DFT results

first saddle point on the reaction path for Si–O bond rupture by HF in water-solvated Si(OH)2F-OSi(OH)3 (cluster model for SiO2), 2 further explicit waters, etchant at 1 mol/L, associative path; at this point: Si-F forms and H transfer by B3LYP-D4/C-PCM → Si–O_LG distance (LG: leaving group) 1.631 Å, magnitude of the imaginary frequency ν‡ 207 cm⁻¹, Si-F distance (forming bond) 2.158 Å, angle of the bond being formed to the leaving-group bond 85 deg
the third transition state in the aqueous cleavage of the Si-O bond of SiF3-OAl(OH)2(H2O) (a cluster model of a silicate of Al) by OH⁻, 3 further explicit waters, etchant at 1 mol/L, associative path; at this point: H transfer by B3LYP-D4/C-PCM → Si–O_LG distance (LG: leaving group) 1.679 Å, magnitude of the imaginary frequency ν‡ 595 cm⁻¹
fourth transition state in the aqueous cleavage of the Si-O bond of Si(CF3)(OH)2-OSiH3 (a cluster model of a low-k film or a silane's monolayer) by water (helped by H3PO4), 3 further explicit waters, etchant at 1 mol/L, associative path; at this point: Si-O breaks by B3LYP-D4/C-PCM → Si–O_LG distance (LG: leaving group) 2.332 Å, magnitude of the imaginary frequency ν‡ 128 cm⁻¹
the second transition state in the aqueous cleavage of the Si-O bond of SiF-O at a corner of the cube Si8O12, whose other corners bear H (a cluster model of SiO2) by HF2⁻, 3 further explicit waters, etchant at 1 mol/L, associative path; at this point: Si-F forms and H transfer by B3LYP-D4/C-PCM → Si–O_LG distance (LG: leaving group) 1.755 Å, magnitude of the imaginary frequency ν‡ 156 cm⁻¹, Si-F distance (forming bond) 2.203 Å, angle of the bond being formed to the leaving-group bond 83 deg
third intermediate in the aqueous cleavage of the Si-O bond of SiF3-OSn(OH)3 (a cluster model of a silicate of Sn) by HF, 3 further explicit waters, etchant at 1 mol/L, associative path; at this point: adduct by B3LYP-D4/C-PCM → Si–O_LG distance (LG: leaving group) 1.819 Å
third transition state in the aqueous cleavage of the Si-O bond of Si(OH)3-OSi(CH3)3 (a cluster model of a silylated oxide or low-k film) by H3PO4, 3 further explicit waters, etchant at 1 mol/L, associative path; at this point: H transfer by B3LYP-D4/C-PCM → Si–O_LG distance (LG: leaving group) 1.812 Å, magnitude of the imaginary frequency ν‡ 223 cm⁻¹
INT2 for Si–O cleavage by HF in the SiO2 cluster model SiF3-OSiH3 in aqueous solution, 6 further explicit waters, etchant at 1 mol/L, associative path; at this point: adduct by B3LYP-D4/C-PCM → Si–O_LG distance (LG: leaving group) 1.786 Å
the first intermediate in the aqueous cleavage of the Si-O bond of Si(CH2CH2CF3)(OH)2-OSiH3 (a cluster model of a low-k film or a silane's monolayer) by HF, 3 further explicit waters, etchant at 1 mol/L, associative path; at this point: adduct by B3LYP-D4/C-PCM → Si–O_LG distance (LG: leaving group) 1.808 Å, interatomic distance between Si and F in the new bond 1.764 Å, angle of the new bond relative to the bond to the leaving group 174 deg